Simulation summary

In-Ga-Zn oxide (amorphous, 4:1:1 metal atomic ratio), In atom (bonded to 5 O; to 6 O without the defect; 2.18 Å from the defect) at an O vacancy with one H 2.9 Å away (charge -1; as H on metal; the missing O was bonded to 3 In and 1 Zn; the metals nearest to the vacant site are In at 1.9 Å, In at 2.1 Å, Zn at 2.2 Å, In at 2.2 Å and In at 3.6 Å) | r²SCAN (remark: such values missed their lab check, which had only other elements; a learned potential made the glass; it may ionize in a larger cell; metals trap two of the electrons, and in HSE06 such forms are almost never as stable as charge +1) | quadrupole coupling C_Q of ¹¹⁵In 197 MHz | field-gradient asymmetry η 0.66
reaction Ir(C2H4)2(acac)* → Ir(C2H4)(acac)* + C2H4* on Ir(211) precovered with 7.7 NH per nm², 1.82 nm² cell, acac: acetylacetonate | optB88-vdW//rev-vdW-DF2 (remark: the same calculation in rev-vdW-DF2 missed its lab check on clean surfaces' barriers; the barrier may be far too high, as the path may not begin at the reactant's lowest pose; it binds differently on the clean surface; the clean surface's value is doubtful) | energy of the transition state less that on the clean surface, both relative to the gas 1.93 eV
fully NH-covered TiN(111), with NH on the N sites that continue the bulk lattice, C atom (in C4H10AlO; bonded to 3 H and C; one of 2 alike) of the adsorbed product of the step N-H* + AlMe2(OiPr) → N-AlMe(OiPr)* + CH4, θ = 1.08 nm⁻² | PBEsol ΔSCF on r2SCAN+rVV10 geometries (remark: not checked against measurements; an idealized termination; the product may have lower forms; the hole is probably overscreened in this small cell) | core-level C 1s binding-energy shift (relative to C bonded to 3 H and C in gaseous AlMe2(OiPr), after adding the adsorbate-free surface's work function) -1.89 eV
the reactant complex of the gas-phase protolysis Sc(CH3O)2Br + CH3OH → Sc(CH3O)3 + HBr, singlet | ωB97M-V//ωB97X-D3(BJ) (remark: not checked against measurements) | enthalpy at 298 K relative to the separated reactants -109.6 kJ/mol
freestanding monolayer h-BN with Hf substituted at the N site | HSE06 (remark: such values missed their lab check) | transition level above valence band (+2/+1) -1.14 eV | transition level relative to the vacuum level (+2/+1) -7.71 eV
Ge(110) with a monolayer of H (one on each outermost Ge atom), etch step (*Ge)(*GeH)2Ge(OH) + H2O(g) + H2O(g) → (*Ge)(*GeH)Ge(OH)2 + *GeH2 + H2O(g) (H2O breaking the Ge-Ge chain bond, with a second H2O as the proton's relay), simulation box with 1.36 nm² in-plane area | r2SCAN+rVV10 (remark: its k-points omit Γ, so the gap may be too wide) | highest occupied level of the slab (before the step, relative to vacuum) -5.13 eV | lowest unoccupied level of the slab (before the step, relative to vacuum) -3.00 eV | highest occupied level of the slab (after the step, with any gaseous product gone, relative to vacuum) -5.03 eV
amorphous In-Ga oxide (In:Ga = 1:2), In atom (bonded to 6 O; 3.40 Å from the defect) at interstitial H (charge -1; as a hydroxyl; nearest metals Ga at 2.4 Å, In at 2.8 Å, Ga at 2.9 Å, Ga at 3.1 Å and Ga at 3.4 Å) | LAK on r2SCAN geometries (remark: such values missed their lab check, which had only other elements; a learned potential made the glass; metals trap two of the electrons, and in HSE06 such forms are almost never as stable as charge +1) | quadrupole coupling C_Q of ¹¹⁵In 319 MHz
diffusion of the pair of substitutional Ti and a vacancy on Ni sites in bulk MnP-type NiSi | r²SCAN (remark: not checked against measurements) | migration barrier 2.25 eV
In-Ga-Zn oxide (amorphous, 1:4:1 metal atomic ratio), O atom (bonded to 4 Ga at 1.97 to 2.11 Å), defect-free quenched configuration #7 | r2SCAN with semicore states (remark: such values missed their lab check; a learned potential made the glass) | quadrupole coupling C_Q of ¹⁷O 1.54 MHz
gas-phase ligand-exchange reaction WOF4 + SiCl4 → WOClF3 + SiCl3F | ωB97M-V//ωB97X-D3(BJ) (remark: not checked against measurements) | reaction enthalpy at 298 K -24.2 kJ/mol | Gibbs energy of reaction at 100 °C and 1 bar -32.6 kJ/mol | Gibbs energy of reaction at 200 °C and 1 bar -34.8 kJ/mol | Gibbs energy of reaction at 300 °C and 1 bar -37.0 kJ/mol | Gibbs energy of reaction at 400 °C and 1 bar -39.2 kJ/mol
bare rutile GeO2(110), ordered monolayer of C6H6O (R-OH → RO* + H*, R = phenyl, H* on a surface anion), 2.8 molecules per nm², 1 per cell | rev-vdW-DF2 (remark: not checked against measurements; sensitive to the slab's thickness) | reaction energy per molecule (from the uncoated surface and the gas, negative if favourable) -1.73 eV | reaction energy per area (from the uncoated surface and the gas, negative if favourable) -4.8 eV/nm²
otherwise H-passivated Ge(110) surface, reaction I* + H* → HI(g) (recombinative desorption) at two bonded surface atoms (Ge-I and Sn-H), slab model with a 1.36 nm² lateral cell | r2SCAN+rVV10 (remark: this method missed its lab check on barriers) | activation barrier 1.60 eV | reverse barrier (from the adsorbed products) 0.07 eV | overall barrier (largest rise from any state to a later one, desorption included) 1.93 eV
diffusion of subsurface O toward the Ru(10-10) surface, initial state: most stable site 2.15–4.3 Å deep, final state: most stable subsurface site down to 2.15 Å, moving atom: the most weakly adsorbed of 10 O per cell (14.4 nm⁻²), others remain adsorbed | RPBE on rescaled rev-vdW-DF2 geometries (remark: not checked against measurements) | overall barrier (without zero-point energy) 1.27 eV
zinc-blende AlAs (F-43m, #216), Hf_Al, defect charge of +1 | HSE06 (partly with r2SCAN force constants) + T-matrix (remark: not checked against measurements; the defect's scattering is probably a little low; a charged defect's resonance can depend on the cell's size) | lowest resonant phonon-scattering frequency (sharp or broad, from the scattering phase shifts) 1.8 THz
elementary step Al(C2H5)3* → Al(C2H5)2* + C2H5* on Al3Sc(111) (Al/Sc termination) precovered with 6.9 Br per nm², slab area 1.16 × 10⁻¹⁴ cm² per cell | optB88-vdW//rev-vdW-DF2 (remark: the same calculation in rev-vdW-DF2 missed its lab check on clean surfaces' barriers) | activation barrier from the adsorbed reactant 1.07 eV | energy of the transition state relative to the gas-phase reactant 0.25 eV
a-Al2O3 on a-InGaZn4O7, Zn atom (bonded to 4 O at 1.96 to 2.13 Å; 4.1 Å from the defect's centre; 1.3 Å into the amorphous Al2O3 from the interface) at C on O's site with added H (charge +7; 2.8 Å into the amorphous InGaZn4O7 from the interface) in a stack | HSE06 ΔSCF (remark: atoms' shifts narrowly missed their lab check; one small model of the interface; includes a wider rearrangement of the stack; an unsure alignment; atoms move off their sites; includes this model's interface dipole) | core-level Zn 2p binding-energy shift (relative to the mean line inside the amorphous InGaZn4O7 without the defect) 2.00 eV
α-Al2O3 (R-3c), Re on Al's site, charge +2, spin 1, about C1 symmetry, nucleus: O with 1 Re at 1.90 Å and 3 Al at 1.90 to 2.11 Å, 1.9 Å from the atom with the most spin | HSE06 | isotropic ¹⁷O hyperfine coupling a -0.98 MHz | axial ¹⁷O hyperfine coupling b (A∥ = a + 2b) -6.36 MHz | net spin on the atom (in its Voronoi cell) 0.089 electrons | net p spin on the atom (in its PAW sphere) 0.044 electrons
In-Ga-Zn oxide (amorphous, 2:1:2 metal atomic ratio), In atom (bonded to 4 O; 3.52 Å from the defect) at interstitial H (charge -1; as a hydroxyl; nearest metals Zn at 2.6 Å, Zn at 2.7 Å, In at 2.7 Å, Ga at 3.0 Å and Zn at 3.2 Å) | LAK on r2SCAN geometries (remark: such values missed their lab check, which had only other elements; a learned potential made the glass; it may ionize in a larger cell; metals trap two of the electrons, and in HSE06 such forms are almost never as stable as charge +1; includes a lasting rearrangement of the glass) | quadrupole coupling C_Q of ¹¹⁵In -325 MHz
α-cristobalite SiO2(101) with 4.9 single silanols per nm², reaction O-BCl(OH)* + H2O → O-B(OH)2* + HCl (co-reactant's ligand exchange; following O-H* + BCl3 → O-BCl2* + HCl and then O-BCl2* + H2O → O-BCl(OH)* + HCl; the grafted B is bonded to one O of the surface), 1.63 nm² cell | HSE06-D3(BJ)//r2SCAN+rVV10 | calculated gap of the thin slab with its surface states (before the step) 7.50 eV | highest occupied level of the slab (before the step, relative to vacuum) -8.99 eV | lowest unoccupied level of the slab (before the step, relative to vacuum) -1.48 eV | calculated gap of the thin slab with its surface states (at the transition state) 6.07 eV | calculated gap of the thin slab with its surface states (after the step, with any gaseous product gone) 7.75 eV | highest occupied level of the slab (after the step, with any gaseous product gone, relative to vacuum) -9.02 eV
hydroxylated anatase TiO2(001) at a terminal OH coverage of 4.7 nm⁻², N atom (in C11H24N3Zr; bonded to H, 2 C and Zr) of reacted ZrCp(NMe2)3 (turned into C11H24N3Zr (with H from the slab, on O)), θ = 0.78 nm⁻² | r2SCAN ΔSCF on r2SCAN+rVV10 geometries (remark: not checked against measurements; the real surface's full reconstruction is left out; other products may be lower) | core-level N 1s binding-energy shift (relative to N bonded to 2 C and Zr in gaseous ZrCp(NMe2)3, a mean over 3 such atoms) 2.30 eV | initial-state part of the N 1s shift (relative to N bonded to 2 C and Zr in gaseous ZrCp(NMe2)3, a mean over 3 such atoms) 2.63 eV | final-state (screening) part of the N 1s shift (relative to N bonded to 2 C and Zr in gaseous ZrCp(NMe2)3, a mean over 3 such atoms) -0.33 eV
a-Ga-Zn-O (cation ratio Ga:Zn = 1:1), Ga atom (bonded to 4 O at 1.83 to 1.87 Å) (the higher in coupling of 2 such), defect-free quenched configuration #7 | LAK on r2SCAN geometries (remark: such values missed their lab check; a learned potential made the glass) | quadrupole coupling C_Q of ⁷¹Ga 18.1 MHz
MgO (Fm-3m), Rh on Mg's site, in its lowest form at each charge | r²SCAN (remark: the supercell may bias an open shell's anisotropy; not checked against measurements) | slope of the formation energy with tensile biaxial strain in the (001) plane (charge 0, minimum over orientations) -99 meV/% | slope of the formation energy with tensile biaxial strain in the (001) plane (charge 0, maximum over orientations) 25 meV/% | slope of the formation energy with tensile strain under uniaxial stress along [110] (charge 0, minimum over orientations) -47 meV/% | slope of the formation energy with tensile strain under uniaxial stress along [110] (charge 0, maximum over orientations) 12 meV/%
ZrI4* + SiI3* → ZrI3* + SiI4* over Si-terminated ZrSi2(021), with the axes ordered c < a < b | r2SCAN+rVV10//rev-vdW-DF2 (remark: this method puts whole depositions too far uphill) | reaction energy (each species adsorbed separately) 0.46 eV
wurtzite AlN, B_Al-S_N pair, charge 0, spin 1/2, about Cs symmetry, nucleus: Al with 4 N at 1.90 to 1.93 Å, 3.12 Å from the atom with the most spin, mean of 2 alike | PBEsol on HSE06 geometries (remark: this charge is never the stable one; the isotropic part lacks core polarization) | isotropic ²⁷Al hyperfine coupling a 30.1 MHz | axial ²⁷Al hyperfine coupling b (A∥ = a + 2b) 1.66 MHz
oxygen vacancy (V_O) close to the interface of indium-terminated InAs(001) with Al2O3, 0.4 Å into the amorphous Al2O3 from interface 1, the upper cation-terminated (001) face of InAs against Al2O3, total charge 0, reaction: the O vacancy + H2 → 2 H on its cations | HSE06 (remark: one path at one site in one model; the H2 is bound to the site; an end point may not be fully relaxed; may include a change elsewhere in the stack; the reactants have a lower arrangement; not checked against measurements) | energy of the initial state relative to the neutral site alone and H2 in the gas 0.51 eV
Cu (Fm-3m, #225), ordered alloy formed by replacing 1 out of every 16 Cu atoms with Pb, Cu15Pb (charge state 0, space group Im-3m) | r²SCAN | mean lattice constant a (of the host's cell) 3.665 Å
Ruddlesden-Popper-type Ba4Hf3O10, (001) film, -2% biaxial strain, Cmce, axes of the ideal Ruddlesden-Popper cell with a ≤ b | PBEsol (remark: not checked against measurements) | lattice constant a 4.075 Å | lattice constant b 4.075 Å | lattice constant c 30.397 Å | volume per formula unit 252.32 Å³ | mean bond angle at the anions that join octahedra 171.3 degrees
Ga/P co-doped tetragonal Hf0.5Zr0.5O2 (P42/nmc) with 6.25% Ga and 6.25% P on the cation sites, unstressed, disorder represented by a single Hf14Zr14Ga2P2O64 quasirandom cell | r2SCAN+rVV10 (remark: the tetragonal cell is distorted, and is tetragonal only on average) | effective coordination number of P 4.0 | mean bond length of P 1.560 Å | effective coordination number of O 3.0 | mean bond length of O 2.043 Å
hafnon (HfSiO4), Re_Hf | HSE06 (remark: spin-orbit coupling matters here, and is left out; less sure for a partly filled d or f shell; the host's gap may be too narrow) | transition level above valence band (0/-1) 4.67 eV | transition level below conduction band (0/-1) 2.58 eV | transition level above valence band (-1/-2) 6.28 eV | transition level below conduction band (-1/-2) 0.96 eV
TaI2(ads) → TaI(ads) + I(ads) on Al3Ta(110) (Al termination, C precoverage 9.3 nm⁻²), slab area 1.4 × 10⁻¹⁴ cm² per cell | harmonic transition-state theory on r2SCAN+rVV10//rev-vdW-DF2 (remark: the same calculation in rev-vdW-DF2 missed its lab check on clean surfaces' barriers; the surface itself rearranges; the layer rearranges into a lower form than its reference; the layer has a lower arrangement that the search missed; counts from the reactant's rearranged layer; the top may be too high, as its layer is in a higher form than the reactant's; the search may have missed a lower arrangement of the layer; may include a further rebuilding of the surface) | log10 of the backward rate constant in s⁻¹ (300 °C, per site at unit coverages) 2.6
baddeleyite-type HfO2, C_O-Sn_Hf pair, O sublattice position coordinated by 4 Hf atoms, mean separation 2.20 Å, total spin magnetization 1 μB (charge state -1), 0 μB (charge state -2) | DD-r2SCAN (remark: one charge is never the lowest (negative U); such values missed their lab check) | emission width at 0 K (electron capture at charge -1) 0.51 eV
a bilayer of H-WSTe (S-W-Te from the bottom) on H-WSTe (Te-W-S from the bottom) midway between AbA BcB and AbA CaC stacking, sites lettered from the bottom, anions in capitals | rev-vdW-DF2 in Quantum ESPRESSO on VASP's geometries (remark: not checked against measurements; sensitive to the choice of valence shells) | energy relative to AbA BcB stacking 18.13 meV per unit cell